DFT results

SevenNet-l3i5 (machine-learned potential) predicts that the (100) facet of dittmarite-type KH₂NiPO₅ (11.0 Å slab) has a surface energy of 0.43 J m-2.

PBEsol gives a (100) film of Ca2MgPt2 (about 9 Å thick, with Sr for the outermost Ca) a ⟨d_NN⟩ of 2.710 Å, a thickness between the outermost atoms of 7.031 Å and a shortest interatomic distance between a substituted site and the remainder of the film of 2.909 Å.

PBEsol predicts that substitutional Co on the Ni site in cubic NiAl₂O₄ (Fd3̄m, #227) (25% Co-doped) (remark: doubtful: the cells may differ in a second way, such as a distortion that only some of them made, so their differences needn't come from the stated change) has a DOS within ~0.4 eV of E_F of 0.428 states/eV per atom.

PBEsol+SOC predicts that YbCr2Si2 (I4/mmm) (remark: 4f moments left out) has a magnetization M of 0.08 μB/atom.

HSE06 gives substitutional Sb on the Si site (next to 3 Ru, 4 Sc and 2 Ti) in monoclinic Sc₂TiRu₃Si₃ (Cm, #8) (1 out of 9) a ΔE_sub of 1.17 eV.

HSE06 gives Ta substituting for Nb in ZrNbTe4 (P-3m1) (1 in 4) a DOS within ~0.4 eV of E_F of 0.400 states/eV per atom.

r²SCAN+rVV10 predicts that the (11-20) surface of Co3Cu (R-3m) (3.7 Å film) has a DOS within ~0.2 eV of E_F of 0.699 states/eV per atom and a highest spin moment of any atom of 2.104 μ_B.

PBEsol predicts that orthorhombic Co₅Cu₂ (Immm, #71) has a DOS within ~0.2 eV of E_F of 1.063 states/eV per atom, a spin polarization near the Fermi level of -69.66 %, a Hill-averaged shear modulus G_H of 94.74 GPa, a Young's modulus (Voigt–Reuss–Hill average) of 248.0 GPa, a highest spin moment of any atom of 1.637 μ_B and a Voigt-Reuss-Hill Poisson ratio ν_VRH of 0.309.

r2SCAN gives the (001) surface of Pt2Cu (Pnma) (16.2 Å film) a work function of 5.03 eV.

r2SCAN predicts that substitutional Ge on the As site in tetragonal CuGa₂AsSe₂ (I4̄m2, #119) (1 out of 9) has a ΔE_sub of 0.96 eV.

PET-OMat-S (machine-learned potential) gives the (100) facet of orthorhombic La₄RuIr (Cmmm, #65) (9.4 Å slab) a surface energy of 0.54 J m-2.

MS-B86bl gives a neutral vacant Al site in tetragonal PtAuAl₄ (P4/mmm, #123) (24-atom host supercell, chemical potentials taken from the elemental phases) a defect formation enthalpy ΔH_f of 2.12 eV.

EAM (force field) gives tetragonal AgPtCu₁₀ (I4/mmm, #139) a bulk modulus K of 107 GPa.

r2SCAN gives Cd substituting for Ag in SrPd4Ag (F-43m) (25% Cd) a unit cell dimension a of 7.629 Å, an average nearest-neighbor distance at the 16-coordinate dopant site of 3.194 Å and a ΔV_atom/V_atom of 0.375 %.

r2SCAN predicts that the (101) surface of Ta2Ru3Al (P4/mmm) (8.8 Å film) has a surface energy of 3.07 J m-2.

HSE06 predicts that orthorhombic SrYCuS₃ (Cmcm, #63) has a calculated largest E_g near the Fermi energy of 2.257 eV and a calculated energy gap between occupied and unoccupied states of 2.257 eV.

HSE06 predicts that the (0001) facet of rhombohedral Co₂AgSn₄ (R3̄m, #166) (9.0 Å slab) has a calculated bandgap energy of 0.00 eV.

rVV10 predicts that a 2D sheet of monoclinic OsTlOCl₄ (C2/m, #12) (thickness of 2 layers) (remark: doubtful) has a cleavage energy E_cl of 0.38 J m-2.

HSE06 predicts that the (110) surface of Ba2Se3 (I41md) (12.8 Å film) has an IP of 5.18 eV.

PBEsol gives the (110) facet of tetragonal Sc₄ZrNi₅ (P4/mmm, #123) (6.6 Å slab) a work function of 3.62 eV.

r²SCAN+D3(BJ) gives W substituting for Hf (site 3 of 3) in Hf3NbMo2N6 (R3) (1 in 12) (remark: doubtful) a ΔE_sub of 2.52 eV.

r²SCAN+D3(BJ)-ATM predicts that a neutral Sb-on-Sc antisite defect (next to 3 S and 3 Sb) in hexagonal Sc₄SbS₃ (P6₃/mmc, #194) (48-atom host supercell, chemical potentials taken from the elemental phases) (remark: doubtful) has a defect formation enthalpy ΔH_f of 3.49 eV.

r²SCAN+D3(BJ) gives MnV2S6 (C2/m) a DOS within ~0.2 eV of E_F of 0.535 states/eV per atom, a spin polarization near the Fermi level of 34.96 % and a highest spin moment of any atom of 3.019 μ_B.

LDA predicts that ScSeCl (Pmmn) (remark: doubtful: it includes the strain energy of another functional's geometry) has a formation energy of -2.00 eV/atom.